Calculated properties

titanium zinc silicide Ti2Zn3Si (space group Pmm2, #25) by DFT (r2SCAN) → maximum local moment m_max 0.62 μB, volume magnetization μ0M 0.00 T, absolute DOS spin polarization at EF 0.00 %
Ru2SiO7 (space group C2221, #20) by r²SCAN+rVV10 → maximum local moment m_max 1.15 μB, volume magnetization μ0M 0.00 T
MnKC4Sb (space group Immm, #71) by DFT (r2SCAN) → maximum local moment m_max 4.20 μB, volume magnetization μ0M 0.00 T, absolute DOS spin polarization at EF 0.00 %, E(lowest non-FM order) − E(FM) -190 meV per magnetic atom
NiSbO5P (space group C2/c, #15) by r²SCAN+U+rVV10 → maximum local moment m_max 1.71 μB, volume magnetization μ0M 0.00 T, E(lowest non-FM order) − E(FM) -4 meV per magnetic atom
ReK2Cl2F4 (space group P21/m, #11) by DFT (r2SCAN) (remark: the magnetic order is undecided) → maximum local moment m_max 1.42 μB, volume magnetization μ0M 0.00 T, E(lowest non-FM order) − E(FM) 0.0 meV per magnetic atom
Y3TiO6 (space group P21/c) by r²SCAN+U (remark: the magnetic order is undecided) → maximum local moment m_max 0.69 μB, volume magnetization μ0M 0.09 T, E(lowest non-FM order) − E(FM) 0.0 meV per magnetic atom
LaRuSiO5 (space group C2/c) by r²SCAN+rVV10 → maximum local moment m_max 0.43 μB, volume magnetization μ0M 0.00 T, E(lowest non-FM order) − E(FM) -61 meV per magnetic atom
TiP3N6 (space group C2/c, #15) by r²SCAN+rVV10 (remark: the magnetic order is undecided) → maximum local moment m_max 0.70 μB, volume magnetization μ0M 0.11 T, E(lowest non-FM order) − E(FM) 0.0 meV per magnetic atom